| crystal | space group | method | remark | result |
|---|---|---|---|---|
| Ga1 Si1 Te1 | R-3m | HSE06 + spin-orbit coupling | - | undoped a-axis Seebeck coefficient at 600 K -542 uV/K; undoped a-axis Seebeck coefficient at 900 K -418 uV/K; Seebeck coefficient along c at zero doping and T = 600 K 447 uV/K; Seebeck coefficient along c at zero doping and T = 900 K 377 uV/K |
| Fe2P-type Pt2Ge | - | r2SCAN + spin-orbit coupling | The undoped crystal's own electrons and holes change the coefficient by 10 μV/K or more up to 10²¹ per cm³ at 300 K, up to 10²¹ at 600 K and up to 10²¹ at 900 K, and the second set's often at heavier doping and lower temperature too. Those values hang on the overlap, and on giving electrons and holes the same relaxation time. HSE06 gives these bands no gap | undoped a-axis Seebeck coefficient at 300 K 2 uV/K; undoped a-axis Seebeck coefficient at 600 K 4 uV/K; undoped a-axis Seebeck coefficient at 900 K 5 uV/K; Seebeck coefficient along c at zero doping and T = 300 K 4 uV/K; Seebeck coefficient along c at zero doping and T = 600 K 8 uV/K; Seebeck coefficient along c at zero doping and T = 900 K 12 uV/K |